When C on O's site next to C on O's site in monoclinic ZrO2 [P21/c] (charge +1, spin 1/2, on the O site with 3 Zr at a mean 2.09 Å and the O site with 3 Zr at a mean 2.09 Å, about C1 symmetry, nucleus: O with 4 Zr at 2.13 to 2.34 Å, 2.74 Å from the atom with the most spin) is calculated with PBEsol on HSE06 geometries, the isotropic ¹⁷O hyperfine coupling a is -4.15 MHz, the axial ¹⁷O hyperfine coupling b (A∥ = a + 2b) is -2.00 MHz, the quadrupole coupling eQVzz/h of ¹⁷O is -0.80 MHz and the net spin on the atom (in its Voronoi cell) is 0.016 electrons.

When substitutional Se on the O site in monoclinic HfO₂ (charge +3, spin 1/2, on the O site with 3 Hf at a mean 2.08 Å, about C1 symmetry, nucleus: O with 1 Se at 1.98 Å and 3 Hf at 2.13 to 2.24 Å, 1.98 Å from the atom with the most spin) is calculated with DD-PBE0 on HSE06 geometries (remark: this charge is never the stable one), the isotropic ¹⁷O hyperfine coupling a is -22.6 MHz, the axial ¹⁷O hyperfine coupling b (A∥ = a + 2b) is -15.7 MHz, the quadrupole coupling eQVzz/h of ¹⁷O is -5.27 MHz and the net spin on the atom (in its Voronoi cell) is 0.093 electrons.

We ran HSE06 on C on O's site next to Zr on Si's site in α-quartz SiO2 [P3221] (charge +1, spin 1/2, about C1 symmetry, nucleus: O with 2 Si at 1.60 to 1.62 Å, 2.88 Å from the atom with the most spin) (remark: a lower, rearranged state exists) and found that its isotropic ¹⁷O hyperfine coupling a is -6.42 MHz, its axial ¹⁷O hyperfine coupling b (A∥ = a + 2b) is -3.59 MHz, its quadrupole coupling eQVzz/h of ¹⁷O is -5.14 MHz, its field-gradient asymmetry η is 0.21, its net spin on the atom (in its Voronoi cell) is 0.020 electrons and its net s spin on the atom (in its PAW sphere) is 0.001 electrons.

When Tc on Ge's site in rutile GeO2 [P42/mnm] (charge -1, spin 1, about D2h symmetry, nucleus: O with 2 Ge at 1.83 to 1.85 Å and 1 Tc at 2.01 Å, 2.01 Å from the atom with the most spin, mean of 4 alike) is calculated with PBEsol on HSE06 geometries, the isotropic ¹⁷O hyperfine coupling a is 0.58 MHz, the axial ¹⁷O hyperfine coupling b (A∥ = a + 2b) is -4.97 MHz, the quadrupole coupling eQVzz/h of ¹⁷O is 6.22 MHz and the net spin on the atom (in its Voronoi cell) is 0.069 electrons.

We ran HSE06 on Cr on Mg's site in MgO [Fm-3m] (charge +2, spin 1, about C2h symmetry, nucleus: O with 1 Cr at 1.92 Å and 5 Mg at 2.14 to 2.35 Å, 1.92 Å from the atom with the most spin, mean of 4 alike) and found that its isotropic ¹⁷O hyperfine coupling a is 0.84 MHz, its axial ¹⁷O hyperfine coupling b (A∥ = a + 2b) is -3.87 MHz, its quadrupole coupling eQVzz/h of ¹⁷O is -2.79 MHz, its field-gradient asymmetry η is 0.68, its net spin on the atom (in its Voronoi cell) is -0.008 electrons and its net s spin on the atom (in its PAW sphere) is -0.001 electrons.

When a defect pair of substitutional F on the O site and substitutional N on the O site in zircon (ZrSiO₄) (charge +1, spin 1/2, about Cs symmetry, nucleus: O with 1 Si at 1.63 Å and 2 Zr at 2.12 to 2.30 Å, 2.78 Å from the atom with the most spin, mean of 2 alike) is calculated with PBEsol on HSE06 geometries, the isotropic ¹⁷O hyperfine coupling a is -8.90 MHz, the axial ¹⁷O hyperfine coupling b (A∥ = a + 2b) is -5.88 MHz, the quadrupole coupling eQVzz/h of ¹⁷O is -2.35 MHz and the net spin on the atom (in its Voronoi cell) is 0.036 electrons.

We ran HSE06 on Ca on Al's site next to Cl on O's site in alpha-Al2O3 [R-3c] (charge +2, spin 1, about C1 symmetry, nucleus: O with 4 Al at 1.88 to 2.11 Å and 1 O at 2.13 Å, 7.16 Å from the atom with the most spin) and found that its isotropic ¹⁷O hyperfine coupling a is -29.2 MHz, its axial ¹⁷O hyperfine coupling b (A∥ = a + 2b) is -38.9 MHz, its quadrupole coupling eQVzz/h of ¹⁷O is -8.30 MHz, its field-gradient asymmetry η is 0.42, its net spin on the atom (in its Voronoi cell) is 0.473 electrons and its net s spin on the atom (in its PAW sphere) is 0.011 electrons.

We ran r2SCAN on HSE06 geometries on a defect pair of substitutional O on the As site and substitutional Si on the Ga site in GaAs (charge +1, spin 1/2, about C1 symmetry, nucleus: O with 1 Si at 1.62 Å and 1 Ga at 1.98 Å, part of the defect, 3.08 Å from the atom with the most spin) (remark: this charge is never the stable one; in a test radical the isotropic part was over 25% off the all-electron value) and found that its isotropic ¹⁷O hyperfine coupling a is -89.6 MHz and its axial ¹⁷O hyperfine coupling b (A∥ = a + 2b) is -4.73 MHz.

We ran r2SCAN on HSE06 geometries on Ag on Ti's site in tetragonal SrTiO3 [I4/mcm] (charge 0, spin 1/2, about C1 symmetry, nucleus: O with 1 Ti at 1.85 Å, 1 Ag at 2.11 Å and 2 Sr at 2.58 to 2.64 Å, 2.11 Å from the atom with the most spin) (remark: this charge is never the stable one; some of the distortion may be the host's own; in a test radical the isotropic part was over 25% off the all-electron value) and found that its isotropic ¹⁷O hyperfine coupling a is -85.8 MHz and its axial ¹⁷O hyperfine coupling b (A∥ = a + 2b) is -29.8 MHz.

We ran PBEsol on HSE06 geometries on a defect pair of substitutional B on the Si site and a N antisite on the O site in sinoite (Si₂N₂O) (charge +1, spin 1/2, about C1 symmetry, nucleus: O with 2 Si at 1.60 to 1.64 Å, 4.02 Å from the atom with the most spin) and found that its isotropic ¹⁷O hyperfine coupling a is 0.26 MHz, its axial ¹⁷O hyperfine coupling b (A∥ = a + 2b) is -1.95 MHz, its quadrupole coupling eQVzz/h of ¹⁷O is -5.06 MHz and its net spin on the atom (in its Voronoi cell) is 0.011 electrons.

When La on Hf's site in HfSiO4 [I41/amd] (charge 0, spin 1/2, about C1 symmetry, nucleus: O with 1 Si at 1.64 Å and 2 Hf at 2.12 to 2.27 Å, 2.7 Å from the atom with the most spin) is calculated with r2SCAN on HSE06 geometries (remark: the defect's images may have set the spin's place; in a test radical the isotropic part was over 25% off the all-electron value), the isotropic ¹⁷O hyperfine coupling a is -5.68 MHz and the axial ¹⁷O hyperfine coupling b (A∥ = a + 2b) is -2.43 MHz.

We ran HSE06 on a defect pair of substitutional Mg on the Hf site and the H interstitial in HfZrO₄ [Pc, #7] (polar orthorhombic phase, Hf and Zr in alternate (001) planes, charge 0, spin 1/2, about C1 symmetry, nucleus: O with 2 Zr at 2.05 to 2.14 Å and 1 Hf at 2.15 Å, 2.78 Å from the atom with the most spin) (remark: this charge is never the stable one) and found that its isotropic ¹⁷O hyperfine coupling a is -5.41 MHz, its axial ¹⁷O hyperfine coupling b (A∥ = a + 2b) is -4.21 MHz, its quadrupole coupling eQVzz/h of ¹⁷O is 2.22 MHz, its field-gradient asymmetry η is 0.73, its net spin on the atom (in its Voronoi cell) is 0.022 electrons and its net s spin on the atom (in its PAW sphere) is 0.001 electrons.

We ran DD-PBE0 on HSE06 geometries on a defect pair of substitutional Hf on the Ga site and substitutional Li on the Ga site in β-Ga₂O₃ [C2/m, #12] (charge +1, spin 1, on the Ga site with 4 O at a mean 1.84 Å and the Ga site with 6 O at a mean 2.00 Å, about C1 symmetry, nucleus: O with 3 Ga at 1.86 to 2.00 Å, 4.95 Å from the atom with the most spin) and found that its isotropic ¹⁷O hyperfine coupling a is -15.1 MHz, its axial ¹⁷O hyperfine coupling b (A∥ = a + 2b) is -10.0 MHz, its quadrupole coupling eQVzz/h of ¹⁷O is 3.98 MHz and its net spin on the atom (in its Voronoi cell) is 0.112 electrons.

When a defect pair of substitutional Cu on the Zn site and substitutional Si on the Zn site in ZnO (charge +2, spin 1/2, about C1 symmetry, nucleus: O with 4 Zn at 1.96 to 1.98 Å, 4.88 Å from the atom with the most spin) is calculated with PBEsol on HSE06 geometries, the isotropic ¹⁷O hyperfine coupling a is -1.81 MHz, the axial ¹⁷O hyperfine coupling b (A∥ = a + 2b) is -1.82 MHz, the quadrupole coupling eQVzz/h of ¹⁷O is -0.40 MHz and the net spin on the atom (in its Voronoi cell) is 0.011 electrons.

We ran HSE06 on substitutional Co on the In site in bixbyite In₂O₃ (charge -1, spin 3/2, on the In site with 6 O at a mean 2.19 Å, about C2 symmetry, nucleus: O with 3 In at 2.11 to 2.16 Å and 1 Co at 2.24 Å, 2.24 Å from the atom with the most spin, mean of 2 alike) and found that its isotropic ¹⁷O hyperfine coupling a is -8.38 MHz, its axial ¹⁷O hyperfine coupling b (A∥ = a + 2b) is -2.43 MHz, its quadrupole coupling eQVzz/h of ¹⁷O is 2.74 MHz, its field-gradient asymmetry η is 0.20, its net spin on the atom (in its Voronoi cell) is 0.030 electrons and its net s spin on the atom (in its PAW sphere) is 0.003 electrons.

We ran DD-PBE0 on HSE06 geometries on W on Ga's site in InGaZnO4 [P2/m] (Ga and Zn ordered in rows, charge +2, spin 1/2, about Cs symmetry, nucleus: O with 1 W at 1.93 Å and 3 In at 2.29 to 2.32 Å, 1.93 Å from the atom with the most spin) (remark: sensitive to the k-mesh) and found that its isotropic ¹⁷O hyperfine coupling a is -2.01 MHz, its axial ¹⁷O hyperfine coupling b (A∥ = a + 2b) is -9.35 MHz, its quadrupole coupling eQVzz/h of ¹⁷O is 1.27 MHz and its net spin on the atom (in its Voronoi cell) is 0.062 electrons.

We ran DD-PBE0 on HSE06 geometries on Ni on Ti's site in anatase TiO2 [I41/amd] (charge +2, spin 1, about C2 symmetry, nucleus: O with 1 Ni at 1.84 Å and 2 Ti at 1.98 to 1.99 Å, 2.59 Å from the atom with the most spin, mean of 2 alike) (remark: a lower, rearranged state exists) and found that its isotropic ¹⁷O hyperfine coupling a is -0.43 MHz, its axial ¹⁷O hyperfine coupling b (A∥ = a + 2b) is -3.30 MHz, its quadrupole coupling eQVzz/h of ¹⁷O is -7.75 MHz and its net spin on the atom (in its Voronoi cell) is 0.008 electrons.

When a defect pair of substitutional Hf on the La site and an O vacancy in hexagonal La₂O₃ (charge -3, spin 1, on the O site with 4 La at a mean 2.39 Å, about Cs symmetry, nucleus: O with 4 La at 2.35 to 2.48 Å, 5.91 Å from the atom with the most spin) is calculated with HSE06 (remark: the ground state is unsure), the isotropic ¹⁷O hyperfine coupling a is -3.36 MHz, the axial ¹⁷O hyperfine coupling b (A∥ = a + 2b) is -0.30 MHz, the quadrupole coupling eQVzz/h of ¹⁷O is -0.67 MHz, the field-gradient asymmetry η is 0.18, the net spin on the atom (in its Voronoi cell) is 0.006 electrons and the net s spin on the atom (in its PAW sphere) is 0.001 electrons.